Computed values

ZrTiAs in I4/mmm, r2SCAN structure; r2SCAN with spin–orbit coupling; product of bulk resistivity and electron mean free path for current along a, with constant mean free path 13.2 ×10⁻¹⁶ Ω m²; ρλ along the c axis at constant λ 54.9 ×10⁻¹⁶ Ω m²; ρλ (constant λ, from direction-averaged σ) 17.7 ×10⁻¹⁶ Ω m²
LaAg2 in Imma, r2SCAN structure, axes a < b < c; HSE06; product of bulk resistivity and electron mean free path for current along a, with constant mean free path 13.2 ×10⁻¹⁶ Ω m²; ρ₀λ product along b (constant mean free path approximation) 18.0 ×10⁻¹⁶ Ω m²; ρλ along the c axis at constant λ 15.7 ×10⁻¹⁶ Ω m²; ρλ (constant λ, from direction-averaged σ) 15.4 ×10⁻¹⁶ Ω m²
Mo3Pd2N in P4132, r2SCAN structure; r2SCAN with spin–orbit coupling; resistivity–mean free path product, constant-λ approximation 54.0 ×10⁻¹⁶ Ω m²
BeAu2 in I4/mmm; TASK (remark: not checked against measurements); product of bulk resistivity and electron mean free path for current along a, with constant mean free path 8.97 ×10⁻¹⁶ Ω m²; ρλ along the c axis at constant λ 8.78 ×10⁻¹⁶ Ω m²; (ρ₀λ)_avg, average over transport directions, constant mean free path 8.90 ×10⁻¹⁶ Ω m²
AlYGe in Cmcm, r²SCAN geometry, a < c < b setting; r2SCAN; product of bulk resistivity and electron mean free path for current along a, with constant mean free path 14.6 ×10⁻¹⁶ Ω m²; ρ₀λ product along b (constant mean free path approximation) 30.7 ×10⁻¹⁶ Ω m²; ρλ along the c axis at constant λ 23.2 ×10⁻¹⁶ Ω m²; ρλ (constant λ, from direction-averaged σ) 20.8 ×10⁻¹⁶ Ω m²
Pt2Te3 in R-3m, r²SCAN geometry; r2SCAN (remark: without dispersion, so weakly bound layers or chains may lie too far apart); product of bulk resistivity and electron mean free path for current along a, with constant mean free path 23.3 ×10⁻¹⁶ Ω m²; ρλ along the c axis at constant λ 78.7 ×10⁻¹⁶ Ω m²; ρλ (constant λ, from direction-averaged σ) 30.5 ×10⁻¹⁶ Ω m²
Rh8Sr3B6 in Fmmm, r²SCAN geometry, a < b < c setting; LAK; product of bulk resistivity and electron mean free path for current along a, with constant mean free path 21.6 ×10⁻¹⁶ Ω m²; ρ₀λ product along b (constant mean free path approximation) 24.4 ×10⁻¹⁶ Ω m²; ρλ along the c axis at constant λ 23.0 ×10⁻¹⁶ Ω m²; ρλ (constant λ, from direction-averaged σ) 22.9 ×10⁻¹⁶ Ω m²
Na3B20 in Cmmm, r²SCAN geometry, c < a < b setting; PBEsol; product of bulk resistivity and electron mean free path for current along a, with constant mean free path 22.9 ×10⁻¹⁶ Ω m²; ρ₀λ product along b (constant mean free path approximation) 65.4 ×10⁻¹⁶ Ω m²; ρλ along the c axis at constant λ 44.5 ×10⁻¹⁶ Ω m²; ρλ (constant λ, from direction-averaged σ) 36.8 ×10⁻¹⁶ Ω m²
InRhY in P-62m, r²SCAN geometry; LAK; product of bulk resistivity and electron mean free path for current along a, with constant mean free path 25.8 ×10⁻¹⁶ Ω m²; ρλ along the c axis at constant λ 12.3 ×10⁻¹⁶ Ω m²; ρλ (constant λ, from direction-averaged σ) 18.9 ×10⁻¹⁶ Ω m²
Pb2Pd in I4/mcm, r²SCAN geometry; LAK; product of bulk resistivity and electron mean free path for current along a, with constant mean free path 11.9 ×10⁻¹⁶ Ω m²; ρλ along the c axis at constant λ 13.3 ×10⁻¹⁶ Ω m²; ρλ (constant λ, from direction-averaged σ) 12.3 ×10⁻¹⁶ Ω m²
MoNiP2 in P63/mmc, r2SCAN structure; PBEsol; product of bulk resistivity and electron mean free path for current along a, with constant mean free path 19.6 ×10⁻¹⁶ Ω m²; ρλ along the c axis at constant λ 19.0 ×10⁻¹⁶ Ω m²; ρλ (constant λ, from direction-averaged σ) 19.4 ×10⁻¹⁶ Ω m²
Cu4TlSe3 in P4/mmm, r²SCAN geometry; HSE06; product of bulk resistivity and electron mean free path for current along a, with constant mean free path 24.6 ×10⁻¹⁶ Ω m²; ρλ along the c axis at constant λ 128 ×10⁻¹⁶ Ω m²; ρλ (constant λ, from direction-averaged σ) 33.7 ×10⁻¹⁶ Ω m²
TlSr in Pm-3m, r²SCAN geometry; PBEsol; resistivity–mean free path product, constant-λ approximation 13.7 ×10⁻¹⁶ Ω m²
θ-tantalum(III) nitride in P-6m2; TASK (remark: not checked against measurements); product of bulk resistivity and electron mean free path for current along a, with constant mean free path 223 ×10⁻¹⁶ Ω m²; ρλ along the c axis at constant λ 435 ×10⁻¹⁶ Ω m²; (ρ₀λ)_avg, average over transport directions, constant mean free path 266 ×10⁻¹⁶ Ω m²
AlPtLu in Pnma, r2SCAN-relaxed structure, b < a < c; PBEsol; product of bulk resistivity and electron mean free path for current along a, with constant mean free path 16.0 ×10⁻¹⁶ Ω m²; ρ₀λ product along b (constant mean free path approximation) 15.7 ×10⁻¹⁶ Ω m²; ρλ along the c axis at constant λ 25.8 ×10⁻¹⁶ Ω m²; ρλ (constant λ, from direction-averaged σ) 18.2 ×10⁻¹⁶ Ω m²
Ni2Ta in I4/mmm, r²SCAN geometry; LAK (remark: the lattice has imaginary phonons at 295 K in one or more functionals); product of bulk resistivity and electron mean free path for current along a, with constant mean free path 12.5 ×10⁻¹⁶ Ω m²; ρλ along the c axis at constant λ 19.0 ×10⁻¹⁶ Ω m²; ρλ (constant λ, from direction-averaged σ) 14.1 ×10⁻¹⁶ Ω m²
Sn4Ir in I4_1/acd, r²SCAN geometry; LAK; product of bulk resistivity and electron mean free path for current along a, with constant mean free path 20.6 ×10⁻¹⁶ Ω m²; ρλ along the c axis at constant λ 31.4 ×10⁻¹⁶ Ω m²; ρλ (constant λ, from direction-averaged σ) 23.2 ×10⁻¹⁶ Ω m²
Nb3In in Pm-3n, r2SCAN structure; r2SCAN (remark: the lattice has imaginary phonons at 295 K in one or more functionals); resistivity–mean free path product, constant-λ approximation 8.67 ×10⁻¹⁶ Ω m²
Zr5Pb3Si in P63/mcm, r2SCAN structure; HSE06; product of bulk resistivity and electron mean free path for current along a, with constant mean free path 29.2 ×10⁻¹⁶ Ω m²; ρλ along the c axis at constant λ 16.1 ×10⁻¹⁶ Ω m²; ρλ (constant λ, from direction-averaged σ) 23.0 ×10⁻¹⁶ Ω m²
HgMg2 in Pnma, r2SCAN-relaxed structure, b < a < c; r2SCAN; product of bulk resistivity and electron mean free path for current along a, with constant mean free path 12.7 ×10⁻¹⁶ Ω m²; ρ₀λ product along b (constant mean free path approximation) 12.8 ×10⁻¹⁶ Ω m²; ρλ along the c axis at constant λ 12.6 ×10⁻¹⁶ Ω m²; ρλ (constant λ, from direction-averaged σ) 12.7 ×10⁻¹⁶ Ω m²
Ir5TiMg2B2 in P4/mbm, r²SCAN geometry; LAK; product of bulk resistivity and electron mean free path for current along a, with constant mean free path 30.2 ×10⁻¹⁶ Ω m²; ρλ along the c axis at constant λ 14.1 ×10⁻¹⁶ Ω m²; ρλ (constant λ, from direction-averaged σ) 21.9 ×10⁻¹⁶ Ω m²
C15 Ni2Zr, r²SCAN geometry; HSE06 (remark: the lattice has imaginary phonons at 295 K in one or more functionals); resistivity–mean free path product, constant-λ approximation 13.3 ×10⁻¹⁶ Ω m²
CuHfSi2 in P4/nmm, r²SCAN geometry; r2SCAN; product of bulk resistivity and electron mean free path for current along a, with constant mean free path 12.9 ×10⁻¹⁶ Ω m²; ρλ along the c axis at constant λ 20.5 ×10⁻¹⁶ Ω m²; ρλ (constant λ, from direction-averaged σ) 14.7 ×10⁻¹⁶ Ω m²
D023 InPd3, r²SCAN geometry; r2SCAN with spin–orbit coupling; product of bulk resistivity and electron mean free path for current along a, with constant mean free path 29.3 ×10⁻¹⁶ Ω m²; ρλ along the c axis at constant λ 35.2 ×10⁻¹⁶ Ω m²; ρλ (constant λ, from direction-averaged σ) 31.0 ×10⁻¹⁶ Ω m²
PtBaGe3 in I4mm, r²SCAN geometry; HSE06; product of bulk resistivity and electron mean free path for current along a, with constant mean free path 16.4 ×10⁻¹⁶ Ω m²; ρλ along the c axis at constant λ 22.3 ×10⁻¹⁶ Ω m²; ρλ (constant λ, from direction-averaged σ) 18.0 ×10⁻¹⁶ Ω m²
Pt2LaSi2 in P4/nmm, r²SCAN geometry; r2SCAN with spin–orbit coupling; product of bulk resistivity and electron mean free path for current along a, with constant mean free path 10.7 ×10⁻¹⁶ Ω m²; ρλ along the c axis at constant λ 50.7 ×10⁻¹⁶ Ω m²; ρλ (constant λ, from direction-averaged σ) 14.5 ×10⁻¹⁶ Ω m²
Ru2LuSi2 in I4/mmm, r²SCAN geometry; PBEsol; product of bulk resistivity and electron mean free path for current along a, with constant mean free path 15.3 ×10⁻¹⁶ Ω m²; ρλ along the c axis at constant λ 9.77 ×10⁻¹⁶ Ω m²; ρλ (constant λ, from direction-averaged σ) 12.9 ×10⁻¹⁶ Ω m²
CaGe2 in P63mc, r2SCAN structure; r2SCAN with spin–orbit coupling; product of bulk resistivity and electron mean free path for current along a, with constant mean free path 102 ×10⁻¹⁶ Ω m²; ρλ along the c axis at constant λ 140 ×10⁻¹⁶ Ω m²; ρλ (constant λ, from direction-averaged σ) 112 ×10⁻¹⁶ Ω m²
safflorite (cobalt diarsenide) in Pnnm, r²SCAN geometry, c < a < b setting; r2SCAN; product of bulk resistivity and electron mean free path for current along a, with constant mean free path 47.1 ×10⁻¹⁶ Ω m²; ρ₀λ product along b (constant mean free path approximation) 47.6 ×10⁻¹⁶ Ω m²; ρλ along the c axis at constant λ 11.4 ×10⁻¹⁶ Ω m²; ρλ (constant λ, from direction-averaged σ) 23.1 ×10⁻¹⁶ Ω m²
L10 silver antimony ditelluride, r²SCAN geometry; r2SCAN (remark: without dispersion, so weakly bound layers or chains may lie too far apart; the lattice has imaginary phonons at 295 K in one or more functionals); product of bulk resistivity and electron mean free path for current along a, with constant mean free path 17.6 ×10⁻¹⁶ Ω m²; ρλ along the c axis at constant λ 24.3 ×10⁻¹⁶ Ω m²; ρλ (constant λ, from direction-averaged σ) 19.3 ×10⁻¹⁶ Ω m²
Cu3Au-type InMg3, r²SCAN geometry; HSE06; resistivity–mean free path product, constant-λ approximation 9.34 ×10⁻¹⁶ Ω m²
palladium monoselenide in P4_2/m, r²SCAN geometry; r2SCAN (remark: its Fermi surface is small, so slight doping could change this greatly; it has a gap, or nearly one, in some functional, so may be no metal); product of bulk resistivity and electron mean free path for current along a, with constant mean free path 485 ×10⁻¹⁶ Ω m²; ρλ along the c axis at constant λ 411 ×10⁻¹⁶ Ω m²; ρλ (constant λ, from direction-averaged σ) 457 ×10⁻¹⁶ Ω m²